{"compound": "C54 TiSi₂(001)-on-C54 TiSi₂(001) contact with 3.4 × 10¹⁴ atoms cm⁻² of interfacial carbon", "system": "stack reads bottom to top, no relative rotation of close-packed rows, lattice constants a < b < c", "method": "PBEsol + Landauer transport", "remark": "the same calculation in r2SCAN missed its lab check on sharp joins of pure metals; an idealized interface", "area-normalized resistance [fΩ m²]": 1.44, "electron reflection coefficient R (mean) [%]": 43.6, "conductance per area from the Landauer formula [×10¹⁵ S/m²]": 0.3032}
{"compound": "asymmetric Σ3 [1-10] tilt grain boundary with (77-5)/(-1 -1 11) boundary planes in fcc Cu", "method": "LAK + Landauer transport", "remark": "the same calculation in r2SCAN missed its lab check; may depend on the cell's size", "area-normalized resistance [fΩ m²]": 0.123, "R̄ (incident from (77-5) grain) [%]": 12.3, "R̄ (incident from (-1 -1 11) grain) [%]": 11.9, "conductance per area from the Landauer formula [×10¹⁵ S/m²]": 0.9813}
{"compound": "(10-13)[1-210] symmetric tilt grain boundary of hcp Hf", "method": "LAK + Landauer transport", "remark": "the same calculation in r2SCAN missed its lab check", "area-normalized resistance [fΩ m²]": 2.11, "electron reflection coefficient R (mean) [%]": 53.5, "conductance per area from the Landauer formula [×10¹⁵ S/m²]": 0.2534}
{"compound": "Σ65 (740)[001] symmetric tilt grain boundary in fcc Al", "method": "LAK + Landauer transport", "remark": "the same calculation in r2SCAN missed its lab check", "area-normalized resistance [fΩ m²]": 0.413, "electron reflection coefficient R (mean) [%]": 36.1, "conductance per area from the Landauer formula [×10¹⁵ S/m²]": 0.8745}